Relaxed structures from a DFT study of these cases:
- C on Ga's site with added H near the interface of Al2O3 on GaN(0001)
- C on Ga's site near the interface of Al2O3 on GaN(0001)

They can include metastable forms and reference structures, such as a clean host or a free molecule. Learned potentials proposed many of the starting structures, and made any amorphous part.

A periodic cell (Al52CGa74H5N75O79, charge -2), relaxed in r2SCAN:
286
Lattice="11.4785 0 0 -0.4415 11.47 0 -0.3313 -0.3754 23.6772" pbc="T T T"
N 7.867 5.495 0.028
N 0.795 10.094 0.025
N 8.746 2.456 0.096
N 2.529 4.004 0.086
N 10.958 4.787 0.104
N 4.756 6.263 0.144
N 6.971 8.555 0.135
N 6.544 0.179 0.216
N 0.341 1.692 0.175
N 1.691 7.065 0.232
N 3.914 9.371 0.175
N 10.052 7.832 0.274
N 9.154 10.888 0.267
Ga 5.162 1.486 0.672
Ga 2.162 2.193 0.702
Ga 7.361 3.736 0.668
Ga 4.318 4.474 0.745
Ga 2.549 10.629 0.733
Ga 8.305 0.735 0.84
Ga 10.48 3.013 0.755
Ga 1.225 5.247 0.789
Ga 9.583 6.003 0.788
Ga 6.559 6.752 0.757
Ga 3.492 7.575 0.795
Ga 0.348 8.361 0.815
Ga 5.678 9.833 0.811
Ga 10.966 11.343 0.781
Ga 8.691 9.083 0.87
N 5.191 1.456 2.654
N 2.117 2.213 2.665
N 10.507 2.981 2.704
N 7.4 3.737 2.663
N 4.313 4.502 2.701
N 1.232 5.274 2.724
N 9.615 6.02 2.731
N 6.535 6.797 2.71
N 3.446 7.575 2.729
N 0.359 8.343 2.744
N 5.659 9.87 2.742
N 2.548 10.637 2.691
N 10.957 11.39 2.719
N 8.294 0.705 2.762
N 8.728 9.103 2.785
Ga 3.438 0.951 3.339
Ga 5.644 3.229 3.336
Ga 4.769 6.286 3.349
Ga 6.515 0.201 3.361
Ga 0.359 1.71 3.356
Ga 8.733 2.497 3.367
Ga 2.555 3.99 3.356
Ga 10.947 4.759 3.376
Ga 7.842 5.51 3.353
Ga 1.681 7.056 3.373
Ga 10.06 7.81 3.367
Ga 6.962 8.578 3.392
Ga 3.878 9.371 3.353
Ga 0.801 10.127 3.382
Ga 9.185 10.896 3.387
N 6.527 0.208 5.301
N 3.432 0.964 5.289
N 0.358 1.712 5.307
N 8.747 2.489 5.317
N 5.644 3.246 5.29
N 2.547 4.004 5.306
N 10.948 4.761 5.316
N 7.844 5.531 5.294
N 4.763 6.309 5.291
N 1.671 7.061 5.306
N 10.056 7.816 5.298
N 6.97 8.6 5.322
N 3.879 9.382 5.291
N 0.793 10.128 5.313
N 9.194 10.9 5.325
Ga 4.316 4.528 5.939
Ga 3.439 7.594 5.932
Ga 0.335 8.337 5.943
Ga 5.649 9.892 5.946
Ga -0.077 -0.067 5.986
Ga 8.3 0.698 5.964
Ga 5.193 1.469 5.957
Ga 2.113 2.227 5.983
Ga 10.518 2.98 5.983
Ga 7.41 3.756 5.957
Ga 1.227 5.283 5.975
Ga 9.611 6.035 5.954
Ga 6.53 6.813 5.956
Ga 8.751 9.105 5.962
Ga 2.556 10.652 5.956
N -0.053 -0.077 7.933
N 8.311 0.692 7.909
N 5.181 1.48 7.897
N 2.107 2.243 7.939
N 10.532 2.966 7.935
N 7.412 3.758 7.895
N 4.307 4.558 7.877
N 1.214 5.298 7.927
N 9.6 6.017 7.877
N 6.532 6.839 7.89
N 3.426 7.625 7.857
N 0.314 8.336 7.858
N 8.768 9.114 7.885
N 5.662 9.919 7.873
N 2.551 10.667 7.886
Ga 8.745 2.478 8.542
Ga 5.626 3.274 8.514
Ga 4.745 6.364 8.527
Ga 1.653 7.123 8.517
Ga 6.995 8.642 8.515
Ga 3.894 9.407 8.517
Ga 6.527 0.233 8.562
Ga 3.424 0.961 8.601
Ga 0.366 1.681 8.637
Ga 2.556 4.038 8.565
Ga 10.906 4.777 8.576
Ga 7.841 5.556 8.569
Ga 10.059 7.788 8.609
Ga 0.812 10.064 8.559
Ga 9.215 10.882 8.567
N 5.6 3.311 10.432
N 4.715 6.435 10.439
N 1.641 7.229 10.431
N 6.991 8.701 10.436
N 3.961 9.492 10.421
N 6.525 0.312 10.512
N 8.749 2.479 10.475
N 2.538 4.111 10.522
N 10.862 4.751 10.538
N 7.763 5.532 10.515
N 9.934 7.704 10.46
N 0.943 9.912 10.481
N 9.253 10.879 10.51
N 3.395 0.994 10.552
N 0.374 1.605 10.632
Ga 1.143 5.428 11.007
Ga 8.82 9.066 11.044
Ga 5.694 9.969 11.045
Ga 10.499 2.934 11.127
Ga 7.378 3.739 11.05
Ga 4.349 4.659 11.063
Ga 6.481 6.909 11.058
Ga 8.335 0.684 11.161
Ga 5.147 1.573 11.174
Ga 2.119 2.306 11.21
Ga 9.512 6.061 11.24
Ga 3.365 7.812 11.195
C 1.333 8.575 11.223
Ga 2.597 10.612 11.223
Ga -0.434 11.148 11.245
H 0.537 8.349 11.91
H 8.395 0.647 12.697
O 1.025 5.205 12.845
O 6.606 7.382 12.838
O 4.832 1.986 12.948
O 7.327 3.387 12.885
O 4.777 4.797 12.908
O 3.898 7.472 12.937
O 9.062 8.98 12.911
O 5.372 9.958 12.869
O 1.84 2.633 13.058
O 10.388 3.05 13.063
O 9.017 6.105 13.131
O -0.17 10.721 13.08
O 2.615 10.976 13.105
Al 5.621 3.354 13.731
Al 8.164 7.665 13.666
Al 0.465 3.709 13.789
Al 5.311 8.331 13.809
Al 8.743 2.901 13.863
O 0.185 7.968 13.943
Al 10.536 9.29 13.946
Al 4.212 10.83 13.906
Al 4.01 6.029 13.967
Al 0.815 6.431 14.104
Al 1.637 -0.158 14.32
Al 2.805 2.581 14.564
O 8.632 1.336 14.753
O -0.351 5.202 14.854
Al 9.264 5.707 14.917
O 2.431 6.138 14.851
O 6.94 8.608 14.879
O 5.484 0.441 15.006
O 0.338 0.969 15.016
O 4.108 3.741 15.02
O 4.242 9.38 14.96
O 5.088 6.83 15.084
O 8.942 3.977 15.208
O 9.373 7.538 15.166
O 9.49 10.228 15.206
Al 10.132 0.505 15.339
O 2.979 0.964 15.265
O 6.59 2.961 15.251
O 1.312 3.274 15.414
O 1.024 10.076 15.514
Al 6.985 1.154 15.567
O 7.462 5.865 15.754
Al 7.986 9.601 15.931
Al 6.488 7.301 16.143
Al 7.44 4.162 16.34
Al 4.444 0.853 16.475
O 7.266 11.074 16.517
Al 0.617 1.946 16.598
Al -0.201 4.95 16.625
Al 2.392 6.434 16.589
Al 4.016 9.126 16.639
Al 4.373 3.986 16.759
O 10.346 1.296 16.887
O 2.54 8.167 16.922
O 9.718 5.778 17.01
Al 9.58 7.567 17.016
Al 1.031 9.223 16.953
O 0.764 6.272 17.061
O 6.125 1.394 17.196
O 7.949 8.303 17.159
O 3.834 2.396 17.3
O 5.934 4.478 17.45
O 5.291 8.041 17.358
O 10.817 8.821 17.412
O 3.927 10.738 17.435
O -0.135 3.448 17.537
O 3.285 5.217 17.497
O 8.504 3.749 17.806
Al 7.151 0.332 18.043
Al 9.606 2.408 18.018
O 1.507 1.383 18.103
O 1.596 9.867 18.57
Al 9.062 5.306 18.703
O 8.49 1.146 18.751
Al 3.297 2.322 18.968
O 9.703 7.21 19.027
Al 5.064 7.663 19.067
Al 10.274 9.246 19.092
Al 1.52 -0.009 19.224
O 5.896 10.755 19.212
O 2.11 3.66 19.35
Al 5.893 4.623 19.256
Al 4.067 10.642 19.326
O -0.628 10.974 19.299
Al 0.294 3.418 19.406
Al 2.93 5.298 19.395
O 8.691 10.086 19.358
O 10.562 2.136 19.542
O 10.698 4.914 19.5
O 4.655 6.007 19.499
O 1.695 6.627 19.524
O 3.754 8.797 19.465
O 3.392 0.614 19.607
Al 9.852 0.447 19.666
O 4.787 3.265 19.709
O 7.548 5.188 19.725
Al 1.949 8.428 19.68
Al -0.181 6.638 19.799
Al 7.11 9.654 19.83
O 6.501 8.061 19.935
O 0.117 8.48 20.087
O 1.563 -0.257 21.152
O 6.726 2.07 21.347
O 0.537 3.582 21.329
O 3.044 5.106 21.318
O 3.977 10.631 21.319
O 9.309 0.605 21.404
O 5.819 4.756 21.529
O 2.036 8.665 21.491
O 3.399 2.275 21.574
Al 5.234 2.924 21.569
O 8.963 3.839 21.582
O 10.799 6.309 21.557
O 7.23 9.748 21.609
Al 3.163 0.456 21.675
Al 7.614 5.122 21.654
O 8.029 6.913 21.725
O 10.025 9.257 21.74
O 4.834 7.644 21.752
Al 0.467 9.598 21.755
Al 8.35 2.116 21.883
Al 2.232 3.624 21.883
Al 10.611 4.51 21.89
Al 6.635 8.061 21.876
Al 4.485 5.891 21.951
Al 3.673 9.011 21.996
Al 9.641 7.517 22.124
Al 8.751 10.46 22.128
H -0.004 1.299 22.831
H 6.244 -0.219 22.872
H 1.352 6.714 22.889
N 5.264 2.866 23.645
N 3.096 0.512 23.65

A periodic cell (Al52CGa74H5N75O79, charge -2), relaxed in r2SCAN:
286
Lattice="11.4785 0 0 -0.4415 11.47 0 -0.3313 -0.3754 23.6772" pbc="T T T"
N 7.864 5.498 0.021
N 0.793 10.094 0.017
N 8.743 2.459 0.093
N 2.529 4.005 0.077
N 10.956 4.79 0.111
N 4.754 6.265 0.146
N 6.965 8.556 0.133
N 6.542 0.178 0.213
N 0.339 1.694 0.169
N 1.69 7.066 0.23
N 3.911 9.372 0.175
N 10.048 7.836 0.273
N 9.153 10.89 0.268
Ga 5.162 1.488 0.669
Ga 2.161 2.193 0.7
Ga 7.359 3.74 0.669
Ga 4.317 4.474 0.746
Ga 2.548 10.632 0.734
Ga 8.302 0.738 0.843
Ga 10.477 3.012 0.76
Ga 1.227 5.248 0.792
Ga 9.579 6.007 0.793
Ga 6.558 6.753 0.763
Ga 3.49 7.577 0.802
Ga 0.347 8.362 0.816
Ga 5.675 9.835 0.817
Ga 10.966 11.346 0.78
Ga 8.686 9.086 0.874
N 5.193 1.458 2.653
N 2.119 2.213 2.663
N 10.506 2.985 2.707
N 7.4 3.742 2.662
N 4.316 4.503 2.702
N 1.233 5.274 2.726
N 9.616 6.025 2.735
N 6.538 6.8 2.719
N 3.451 7.576 2.735
N 0.361 8.345 2.747
N 2.552 10.638 2.691
N 10.956 11.392 2.719
N 8.292 0.706 2.766
N 8.726 9.105 2.791
N 5.658 9.87 2.75
Ga 3.441 0.952 3.34
Ga 5.647 3.229 3.335
Ga 6.514 0.2 3.368
Ga 0.36 1.714 3.353
Ga 8.732 2.499 3.368
Ga 2.557 3.989 3.354
Ga 10.947 4.762 3.379
Ga 7.846 5.511 3.359
Ga 4.772 6.285 3.354
Ga 1.687 7.054 3.368
Ga 10.061 7.814 3.367
Ga 6.962 8.581 3.402
Ga 3.879 9.371 3.363
Ga 0.805 10.134 3.375
Ga 9.185 10.899 3.388
N 6.528 0.2 5.318
N 3.438 0.96 5.299
N 0.36 1.717 5.309
N 8.749 2.489 5.324
N 5.654 3.244 5.296
N 2.553 4.004 5.311
N 10.952 4.767 5.331
N 7.859 5.535 5.311
N 4.772 6.307 5.307
N 1.685 7.055 5.308
N 10.065 7.822 5.309
N 6.978 8.604 5.344
N 3.882 9.375 5.314
N 0.8 10.138 5.313
N 9.194 10.9 5.335
Ga 4.324 4.52 5.934
Ga 3.445 7.586 5.942
Ga 0.359 8.341 5.904
Ga -0.077 -0.06 5.975
Ga 8.299 0.701 5.965
Ga 5.198 1.469 5.958
Ga 2.116 2.226 5.976
Ga 10.518 2.982 5.98
Ga 7.417 3.758 5.96
Ga 1.236 5.281 5.975
Ga 9.623 6.044 5.961
Ga 6.54 6.813 5.956
Ga 8.759 9.11 5.964
Ga 5.648 9.887 5.965
Ga 2.561 10.652 5.961
N 0.368 8.344 7.823
N -0.058 -0.069 7.935
N 8.306 0.693 7.922
N 5.186 1.479 7.91
N 2.109 2.24 7.943
N 10.53 2.975 7.945
N 7.428 3.774 7.915
N 4.319 4.543 7.883
N 1.224 5.3 7.95
N 9.629 6.058 7.921
N 6.549 6.84 7.905
N 3.433 7.605 7.896
N 8.793 9.112 7.919
N 5.654 9.902 7.919
N 2.551 10.658 7.917
Ga 8.748 2.479 8.549
Ga 5.644 3.269 8.518
Ga 4.771 6.334 8.5
Ga 1.662 7.11 8.517
Ga 10.136 7.83 8.533
Ga 7.011 8.637 8.522
Ga 3.88 9.389 8.541
Ga 0.799 10.081 8.531
Ga 6.524 0.229 8.565
Ga 3.426 0.963 8.591
Ga 0.367 1.692 8.632
Ga 2.569 4.026 8.562
Ga 10.922 4.772 8.582
Ga 7.865 5.566 8.567
Ga 9.213 10.905 8.571
N 5.64 3.301 10.449
N 4.746 6.388 10.431
N 6.5 0.273 10.519
N 8.75 2.481 10.491
N 2.568 4.087 10.535
N 7.876 5.611 10.536
N 1.483 7.291 10.505
N 10.435 7.886 10.489
N 7.083 8.683 10.46
N 3.88 9.409 10.491
N 0.759 9.775 10.48
N 9.248 10.91 10.522
N 3.368 0.938 10.556
N 0.371 1.611 10.638
N 10.888 4.761 10.56
C 0.388 8.339 10.904
Ga 1.178 5.363 11.04
Ga 10.496 2.932 11.146
Ga 7.418 3.775 11.062
Ga 4.373 4.609 11.082
Ga 6.522 6.908 11.078
Ga 3.416 7.652 11.109
Ga 8.905 9.118 11.085
Ga 5.683 9.935 11.062
Ga 8.302 0.691 11.175
Ga 5.143 1.547 11.178
Ga 2.117 2.279 11.218
Ga 2.512 10.589 11.206
Ga 9.634 6.085 11.306
Ga -0.468 11.214 11.28
H 0.392 8.332 11.987
H 8.34 0.626 12.709
O 6.607 7.399 12.85
O 7.319 3.4 12.89
O 4.78 4.801 12.929
O 1.054 5.115 12.871
O 3.847 7.501 12.905
O 9.146 8.95 12.918
O 5.365 9.971 12.88
O 4.803 1.972 12.95
O 1.835 2.542 13.068
O 10.382 3.024 13.086
O 9.044 6.132 13.147
O -0.18 10.711 13.08
O 2.574 10.876 13.095
Al 5.608 3.338 13.746
Al 8.178 7.693 13.684
Al 0.476 3.634 13.815
O 0.219 7.878 13.773
Al 5.304 8.356 13.811
Al 8.725 2.907 13.881
Al 4.008 6.058 13.944
Al 4.187 10.851 13.911
Al 0.832 6.359 14.108
Al 10.636 9.258 14.076
Al 1.595 -0.203 14.311
Al 2.822 2.497 14.559
O 8.623 1.334 14.752
O 2.453 6.118 14.847
O -0.339 5.166 14.874
Al 9.285 5.721 14.942
O 6.952 8.627 14.873
O 5.487 0.452 15.007
O 0.339 0.928 15.05
O 4.12 3.654 15.021
O 4.231 9.397 14.963
O 5.087 6.865 15.052
O 2.981 0.849 15.245
O 6.61 2.96 15.247
O 8.936 3.995 15.209
O 9.439 7.571 15.177
O 9.459 10.236 15.214
Al 10.116 0.506 15.347
O 1.346 3.213 15.411
O 0.778 9.911 15.382
Al 6.986 1.158 15.579
O 7.467 5.89 15.731
Al 7.972 9.619 15.952
Al 6.486 7.315 16.137
Al 7.433 4.18 16.332
Al 4.452 0.838 16.491
O 7.251 11.086 16.535
Al 0.602 1.949 16.611
Al 2.397 6.451 16.577
Al 4.023 9.131 16.647
Al -0.208 4.982 16.655
Al 4.351 3.962 16.756
O 10.32 1.332 16.876
O 2.526 8.195 16.863
Al 0.982 9.195 16.924
O 9.703 5.793 17.001
O 0.747 6.343 16.996
Al 9.564 7.58 17.046
O 7.925 8.294 17.148
O 6.116 1.405 17.203
O 3.807 2.372 17.3
O 5.281 8.031 17.348
O 5.918 4.483 17.427
O 10.777 8.844 17.43
O 3.93 10.735 17.438
O -0.115 3.467 17.528
O 3.261 5.21 17.475
O 8.495 3.769 17.8
Al 9.588 2.426 18.025
Al 7.142 0.35 18.062
O 1.481 1.358 18.085
O 1.564 9.865 18.52
Al 9.05 5.319 18.709
O 8.481 1.169 18.758
Al 3.315 2.325 18.992
O 9.685 7.213 19.023
Al 5.057 7.666 19.067
Al 10.259 9.266 19.116
Al 1.512 -0.015 19.215
Al 5.888 4.631 19.246
O 5.889 10.768 19.22
O 2.111 3.657 19.336
O 8.671 10.103 19.333
Al 4.067 10.643 19.338
O -0.641 10.985 19.313
Al 0.293 3.433 19.406
Al 2.924 5.3 19.39
O 3.737 8.801 19.423
O 10.558 2.154 19.533
O 10.705 4.935 19.455
O 4.645 6.007 19.465
O 1.684 6.63 19.488
O 3.385 0.606 19.59
Al 9.844 0.465 19.67
O 4.794 3.266 19.692
O 7.538 5.199 19.716
Al 1.938 8.434 19.662
Al -0.192 6.646 19.802
Al 7.102 9.666 19.838
O 6.493 8.073 19.925
O 0.113 8.481 20.075
O 1.568 -0.268 21.135
O 6.729 2.08 21.329
O 0.532 3.607 21.315
O 3.042 5.112 21.302
O 3.97 10.623 21.305
O 9.303 0.61 21.4
O 3.391 2.278 21.542
O 5.809 4.764 21.514
O 10.784 6.308 21.546
O 2.035 8.661 21.472
Al 5.237 2.929 21.573
O 8.964 3.849 21.57
O 7.229 9.752 21.61
Al 3.159 0.454 21.676
Al 7.608 5.128 21.659
O 8.021 6.92 21.714
O 4.824 7.644 21.732
O 10.016 9.259 21.716
Al 0.467 9.598 21.758
Al 8.346 2.124 21.885
Al 2.228 3.63 21.88
Al 10.606 4.513 21.914
Al 6.628 8.064 21.88
Al 4.477 5.893 21.962
Al 3.665 9.009 22.004
Al 9.631 7.521 22.127
Al 8.749 10.467 22.133
H -0.009 1.302 22.824
H 6.245 -0.223 22.869
H 1.355 6.715 22.887
N 3.096 0.512 23.637
N 5.261 2.868 23.63

A periodic cell (Al52CGa74H5N75O79, charge -1, net moment 1 μB), relaxed in r2SCAN:
286
Lattice="11.4785 0 0 -0.4415 11.47 0 -0.3313 -0.3754 23.6772" pbc="T T T"
N 7.864 5.498 0.035
N 0.793 10.092 0.029
N 8.742 2.458 0.103
N 2.528 4.004 0.085
N 10.955 4.789 0.112
N 6.965 8.556 0.142
N 6.541 0.178 0.223
N 0.338 1.692 0.181
N 4.753 6.264 0.154
N 1.688 7.065 0.24
N 3.909 9.37 0.181
N 10.047 7.834 0.282
N 9.152 10.889 0.277
Ga 5.16 1.486 0.674
Ga 2.161 2.193 0.701
Ga 7.358 3.739 0.671
Ga 4.316 4.472 0.748
Ga 2.546 10.629 0.737
Ga 8.301 0.737 0.845
Ga 10.476 3.014 0.76
Ga 1.225 5.246 0.791
Ga 9.58 6.006 0.795
Ga 6.558 6.753 0.764
Ga 3.489 7.575 0.804
Ga 0.345 8.361 0.821
Ga 5.673 9.833 0.817
Ga 10.965 11.342 0.786
Ga 8.686 9.084 0.878
N 5.191 1.455 2.661
N 2.118 2.211 2.667
N 10.506 2.985 2.711
N 7.402 3.742 2.67
N 4.316 4.5 2.705
N 1.234 5.271 2.729
N 9.619 6.027 2.741
N 6.539 6.799 2.722
N 3.45 7.573 2.738
N 2.547 10.634 2.698
N 10.957 11.39 2.728
N 8.29 0.707 2.771
N 0.362 8.342 2.754
N 8.728 9.103 2.798
N 5.656 9.869 2.752
Ga 3.438 0.948 3.341
Ga 5.647 3.228 3.336
Ga 6.512 0.199 3.368
Ga 0.358 1.713 3.354
Ga 8.733 2.499 3.369
Ga 2.557 3.987 3.354
Ga 10.948 4.762 3.379
Ga 7.849 5.513 3.358
Ga 4.773 6.283 3.352
Ga 1.686 7.052 3.374
Ga 10.065 7.815 3.379
Ga 6.961 8.581 3.4
Ga 3.876 9.369 3.361
Ga 0.801 10.127 3.389
Ga 9.182 10.899 3.388
N 6.522 0.202 5.316
N 3.431 0.954 5.298
N 0.355 1.718 5.308
N 8.748 2.493 5.323
N 5.654 3.242 5.295
N 2.556 3.995 5.304
N 10.951 4.769 5.326
N 7.865 5.538 5.307
N 4.778 6.302 5.298
N 1.687 7.049 5.309
N 10.072 7.83 5.322
N 6.974 8.609 5.338
N 3.876 9.376 5.306
N 0.79 10.129 5.327
N 9.186 10.907 5.331
Ga 4.323 4.519 5.934
Ga 3.451 7.581 5.939
Ga -0.086 -0.058 5.976
Ga 8.293 0.706 5.962
Ga 5.19 1.468 5.956
Ga 2.113 2.221 5.977
Ga 10.518 2.989 5.982
Ga 7.417 3.764 5.956
Ga 1.24 5.272 5.977
Ga 9.629 6.049 5.964
Ga 6.543 6.815 5.95
Ga 0.371 8.327 5.95
Ga 8.754 9.117 5.962
Ga 5.639 9.887 5.961
Ga 2.554 10.645 5.965
N -0.08 -0.059 7.925
N 8.291 0.709 7.912
N 5.172 1.478 7.902
N 2.106 2.22 7.933
N 10.527 2.989 7.941
N 7.428 3.784 7.903
N 4.324 4.536 7.874
N 1.236 5.261 7.918
N 9.641 6.072 7.917
N 6.569 6.843 7.887
N 3.467 7.594 7.864
N 0.398 8.314 7.876
N 8.779 9.133 7.908
N 5.638 9.905 7.906
N 2.535 10.645 7.914
Ga 8.745 2.494 8.543
Ga 5.647 3.266 8.513
Ga 4.793 6.328 8.502
Ga 10.126 7.857 8.534
Ga 6.996 8.645 8.513
Ga 3.862 9.368 8.538
Ga 0.773 10.084 8.536
Ga 6.509 0.229 8.554
Ga 3.415 0.943 8.594
Ga 0.357 1.702 8.627
Ga 2.579 4.004 8.568
Ga 10.943 4.792 8.581
Ga 7.881 5.576 8.562
Ga 1.724 7.051 8.596
Ga 9.192 10.923 8.578
N 5.666 3.279 10.435
N 4.881 6.331 10.416
N 7.013 8.708 10.446
N 6.472 0.273 10.497
N 8.748 2.514 10.476
N 2.631 3.945 10.528
N 7.933 5.624 10.522
N 1.884 6.908 10.451
N 10.26 8.033 10.485
N 3.837 9.374 10.479
N 0.601 9.93 10.485
N 9.184 10.973 10.529
N 3.354 0.876 10.551
N 0.346 1.678 10.625
N 10.926 4.804 10.553
Ga 1.286 5.27 11.039
C 0.008 8.679 10.968
Ga 5.617 9.94 11.047
Ga 10.485 2.995 11.139
Ga 7.426 3.802 11.057
Ga 4.396 4.585 11.063
Ga 6.577 6.903 11.082
Ga 3.501 7.556 11.081
Ga 8.776 9.2 11.112
Ga 8.25 0.743 11.17
Ga 5.126 1.534 11.161
Ga 2.13 2.218 11.232
Ga 2.457 10.532 11.206
Ga -0.106 -0.137 11.3
Ga 9.677 6.142 11.287
H 0.352 8.345 11.926
H 8.268 0.698 12.705
O 6.653 7.403 12.848
O 4.811 1.958 12.929
O 7.324 3.422 12.879
O 4.773 4.783 12.916
O 1.078 5.056 12.874
O 3.918 7.491 12.888
O 9.127 8.998 12.927
O 5.361 9.978 12.868
O 1.824 2.477 13.08
O 10.378 3.022 13.072
O 9.093 6.157 13.115
O -0.208 10.792 13.085
O 2.557 10.861 13.081
Al 5.609 3.327 13.734
Al 8.208 7.707 13.693
Al 0.477 3.612 13.819
O 0.212 7.874 13.761
Al 5.326 8.355 13.802
Al 8.72 2.899 13.877
Al 4.028 6.059 13.933
Al 4.177 10.845 13.904
Al 10.659 9.286 14.045
Al 0.843 6.352 14.063
Al 1.593 -0.18 14.309
Al 2.819 2.488 14.568
O 8.639 1.327 14.753
O 2.464 6.128 14.823
O -0.329 5.169 14.865
Al 9.304 5.717 14.919
O 6.957 8.632 14.877
O 5.494 0.445 14.997
O 4.129 3.635 15.012
O 4.237 9.392 14.954
O 0.347 0.937 15.088
O 5.103 6.855 15.053
O 2.994 0.835 15.234
O 6.629 2.951 15.226
O 8.948 3.995 15.197
O 9.435 7.557 15.171
O 9.474 10.231 15.226
Al 10.125 0.501 15.368
O 1.353 3.215 15.418
O 0.777 9.912 15.359
Al 6.995 1.149 15.572
O 7.48 5.887 15.721
Al 7.981 9.62 15.954
Al 6.497 7.311 16.133
Al 7.443 4.179 16.318
Al 4.464 0.833 16.483
O 7.261 11.087 16.541
Al 0.6 1.961 16.633
Al -0.196 4.986 16.646
Al 2.403 6.452 16.556
Al 4.031 9.128 16.637
Al 4.351 3.96 16.746
O 10.32 1.333 16.899
O 2.532 8.197 16.854
Al 0.986 9.193 16.905
O 9.716 5.789 17.009
O 0.761 6.34 17.002
Al 9.571 7.574 17.035
O 6.121 1.406 17.194
O 7.935 8.292 17.15
O 3.807 2.366 17.287
O 5.287 8.031 17.347
O 5.92 4.476 17.413
O 10.786 8.836 17.425
O 3.936 10.732 17.437
O -0.109 3.478 17.538
O 3.264 5.21 17.467
O 8.493 3.771 17.796
Al 9.576 2.426 18.039
Al 7.141 0.352 18.062
O 1.495 1.38 18.114
O 1.564 9.864 18.514
Al 9.052 5.32 18.709
O 8.473 1.169 18.777
Al 3.289 2.315 18.969
O 9.688 7.213 19.031
Al 5.058 7.663 19.063
Al 10.263 9.264 19.105
Al 1.515 -0.019 19.222
Al 5.885 4.622 19.226
O 5.89 10.767 19.224
O 2.111 3.662 19.348
Al 4.069 10.64 19.335
O -0.638 10.987 19.31
Al 0.291 3.432 19.411
Al 2.923 5.303 19.385
O 3.738 8.799 19.435
O 8.678 10.101 19.352
O 10.553 2.156 19.543
O 10.695 4.928 19.489
O 4.648 6.003 19.468
O 1.681 6.631 19.498
O 3.387 0.603 19.601
Al 9.845 0.463 19.676
O 4.788 3.261 19.69
O 7.532 5.191 19.719
Al 1.936 8.435 19.66
Al -0.193 6.648 19.809
Al 7.102 9.665 19.842
O 6.489 8.073 19.934
O 0.111 8.489 20.083
O 1.567 -0.269 21.146
O 6.723 2.073 21.348
O 0.533 3.596 21.328
O 3.039 5.114 21.311
O 3.973 10.622 21.318
O 9.308 0.61 21.413
O 5.806 4.757 21.535
O 2.032 8.659 21.479
O 3.397 2.276 21.564
Al 5.232 2.928 21.563
O 8.957 3.847 21.583
O 10.79 6.314 21.562
O 7.229 9.75 21.618
Al 3.162 0.453 21.675
Al 7.602 5.123 21.654
O 8.019 6.914 21.726
O 4.825 7.641 21.748
O 10.019 9.258 21.74
Al 0.465 9.593 21.759
Al 8.344 2.121 21.889
Al 2.23 3.629 21.879
Al 10.604 4.514 21.902
Al 6.627 8.063 21.88
Al 4.477 5.891 21.964
Al 3.663 9.005 22.003
Al 9.63 7.519 22.132
Al 8.749 10.464 22.137
H -0.011 1.298 22.837
H 6.243 -0.222 22.879
H 1.351 6.716 22.897
N 5.261 2.865 23.649
N 3.095 0.511 23.65
